Calculations on MnPtNi6 (Pmm2) with DFT (PBEsol) yield a formation enthalpy of -0.05 eV per atom.
Calculations on ZrTaTi₂Si₄ (Cmmm, orthorhombic) with DFT (PBEsol) yield an a-axis length of 7.346 angstrom, a b-axis lattice constant of 8.931 angstrom, a lattice constant c of 3.754 angstrom, a mass density of 6.476 g cm⁻³, a mean nearest-neighbour distance of 2.617 angstrom and a minimum first-shell distance around Ta of 2.585 angstrom.
With PBE0@PBE, we obtain for Li8HfO6 (R-3) (+2.4% biaxial strain in the (11-20) plane, other dimensions held) a calculated bandgap energy of 7.74 eV.
Calculations on RuCoNi₂Si₈ (R3m, rhombohedral) (shear strain of +2.25% between the [1-100] and [0001] directions) with SevenNet-0 (machine-learned potential) yield an E_strain of 0.369 meV/atom and a σ_shear of 0.407 GPa.
With DFT (PBEsol), we obtain for Na3Li2F5 (R-3m) (+1.5% uniaxial strain along [0001]) an a-axis length of 3.083 angstrom, a lattice constant c of 38.94 angstrom, a mass density of 2.764 g cm⁻³, a mean nearest-neighbour distance of 2.173 angstrom, a minimum first-shell distance around Li of 2.109 angstrom and a maximum distance from Li to its first-shell neighbors of 2.109 angstrom.
Calculations on scheelite-type AgReO₄ with LAK (remark: doubtful: it includes the strain energy of another functional's geometry) yield a formation enthalpy of -1.54 eV per atom. Experiment gives AgReO4 (I41/a) a formation enthalpy of -736.38 kJ/mol.
With DFT (r2SCAN), we obtain for a nanosheet of InSe (in-plane εxx = εyy = +2%) (remark: without LO-TO splitting) a highest phonon wavenumber at q = 0 (without LO–TO splitting) of 221 cm⁻¹.
With DFT (PBE), we obtain for HfNb₂TiSi₄ (Pmmm, orthorhombic) (P = 10 GPa) a D(E) averaged from about 0.2 eV below to about 0.2 eV above EF of 0.486 states/eV per atom.
Calculations on WCo₅ (P2/m, monoclinic) (constrained to the WMo₅ lattice) with DFT (PBEsol) yield a magnetic moment of 1.39 μB/atom.
Calculations on Au3PdCu4Sn4 (Amm2) with DFT (PBEsol) yield a calculated bandgap energy of 0.00 eV.
Calculations on VNb3S4Se4 (P3m1) with PBE+D3(BJ) yield a volume of 19.4 Å³/atom.
With DFT (PBEsol), we obtain for cubic K₃Sb (constrained to the K₃Bi lattice) a mean nearest-neighbour distance of 3.696 angstrom and an average distance from the Sb site to its 8 nearest neighbors of 3.696 angstrom.